DFT results

Formula & Symmetry & Case & measured & Method & Result \\
\hline
orthorhombic MgBe$_{2}$Se$_{3}$ & Cmc2$_{1}$ & temperature: 300 & - & r2SCAN+rVV10 & c-axis lattice thermal conductivity at 300 K from the Boltzmann transport equation with r2SCAN 20.04 W m⁻¹ K⁻¹ \\
tetragonal MgZnS$_{2}$ & I$\bar{4}$2d & temperature: 300 & - & r2SCAN+rVV10 & c-axis lattice thermal conductivity at 300 K from the Boltzmann transport equation with r2SCAN 15.27 W m⁻¹ K⁻¹ \\
monoclinic PbZrO$_{4}$ & P2/c & temperature: 300, grain: 20 & - & r²SCAN & c-axis lattice thermal conductivity at 300 K from the Boltzmann transport equation with r2SCAN 9.98 W m⁻¹ K⁻¹ \\
tetragonal ScNbNi$_{2}$Sn$_{2}$ & I$\bar{4}$2d & temperature: 300, grain: 20 & - & r2SCAN+rVV10 & c-axis lattice thermal conductivity at 300 K from the Boltzmann transport equation with r2SCAN 12.54 W m⁻¹ K⁻¹ \\
Zn3TeS2 & Imm2 & temperature: 300 & - & r²SCAN & c-axis lattice thermal conductivity at 300 K from the Boltzmann transport equation with r2SCAN 14.91 W m⁻¹ K⁻¹; κ$_{L}$(isotopically pure)/κ$_{L}$(natural) − 1 (r2SCAN, 300 K) 7.4 % \\
tetragonal Zn$_{3}$BeTe$_{4}$ & I$\bar{4}$2m & temperature: 300, grain: 50 & - & r²SCAN & c-axis lattice thermal conductivity at 300 K from the Boltzmann transport equation with r2SCAN 13.59 W m⁻¹ K⁻¹; fraction of bulk lattice thermal conductivity retained at a grain size of 50 nm at 300 K (r2SCAN) 27.3 % \\
GaAl2P3 & Imm2 & temperature: 300 & - & r²SCAN & c-axis lattice thermal conductivity at 300 K from the Boltzmann transport equation with r2SCAN 42.00 W m⁻¹ K⁻¹ \\
MgSnP2 & I-42d & temperature: 300 & - & r2SCAN+rVV10 & c-axis lattice thermal conductivity at 300 K from the Boltzmann transport equation with r2SCAN 20.40 W m⁻¹ K⁻¹ \\
monoclinic HgCd$_{2}$O$_{3}$ & C2/m & temperature: 300 & - & r²SCAN & c-axis lattice thermal conductivity at 300 K from the Boltzmann transport equation with r2SCAN 6.04 W m⁻¹ K⁻¹ \\
orthorhombic Mg$_{2}$HgTe$_{3}$ & Imm2 & temperature: 300, grain: 20 & - & r2SCAN+rVV10 & c-axis lattice thermal conductivity at 300 K from the Boltzmann transport equation with r2SCAN 1.53 W m⁻¹ K⁻¹ \\
orthorhombic CuZn$_{3}$InS$_{5}$ & C222$_{1}$ & temperature: 300 & - & r²SCAN & c-axis lattice thermal conductivity at 300 K from the Boltzmann transport equation with r2SCAN 13.08 W m⁻¹ K⁻¹ \\
rhombohedral Sc$_{2}$O$_{3}$ & R$\bar{3}$c & temperature: 300 & Sc2O3 (bixbyite, Ia-3): thermal conductivity = 16.5 W/(m K) (303 K, undoped) & r²SCAN & c-axis lattice thermal conductivity at 300 K from the Boltzmann transport equation with r2SCAN 15.71 W m⁻¹ K⁻¹ \\
orthorhombic KCuZrTe$_{3}$ & Pnma & temperature: 300 & - & r²SCAN & c-axis lattice thermal conductivity at 300 K from the Boltzmann transport equation with r2SCAN 0.38 W m⁻¹ K⁻¹ \\
trigonal LaScTeO$_{6}$ & P312 & temperature: 300, grain: 20 & - & r²SCAN & c-axis lattice thermal conductivity at 300 K from the Boltzmann transport equation with r2SCAN 5.77 W m⁻¹ K⁻¹ \\
orthorhombic In$_{5}$SnSb$_{3}$Te & C222$_{1}$ & temperature: 300 & - & r2SCAN+rVV10 & c-axis lattice thermal conductivity at 300 K from the Boltzmann transport equation with r2SCAN 5.59 W m⁻¹ K⁻¹ \\
monoclinic In$_{2}$Te$_{2}$S & Cc & temperature: 300 & - & r2SCAN+rVV10 & c-axis lattice thermal conductivity at 300 K from the Boltzmann transport equation with r2SCAN 2.73 W m⁻¹ K⁻¹ \\
2H-PbI2 & P-3m1 & temperature: 300 & - & r2SCAN+rVV10 & c-axis lattice thermal conductivity at 300 K from the Boltzmann transport equation with r2SCAN 0.49 W m⁻¹ K⁻¹ \\
HfSi2O6 & P42/mnm & temperature: 300, grain: 20 & - & r²SCAN & c-axis lattice thermal conductivity at 300 K from the Boltzmann transport equation with r2SCAN 8.69 W m⁻¹ K⁻¹ \\
orthorhombic CuGePS & Pca2$_{1}$ & temperature: 300 & - & r2SCAN+rVV10 & c-axis lattice thermal conductivity at 300 K from the Boltzmann transport equation with r2SCAN 14.92 W m⁻¹ K⁻¹ \\
rhombohedral AlGeSe$_{3}$ & R$\bar{3}$ & temperature: 300 & - & r2SCAN+D4 & c-axis lattice thermal conductivity at 300 K from the Boltzmann transport equation with r2SCAN 1.53 W m⁻¹ K⁻¹ \\
tetragonal Ga$_{2}$SiTe & P$\bar{4}$m2 & temperature: 300 & - & r²SCAN & c-axis lattice thermal conductivity at 300 K from the Boltzmann transport equation with r2SCAN 12.34 W m⁻¹ K⁻¹ \\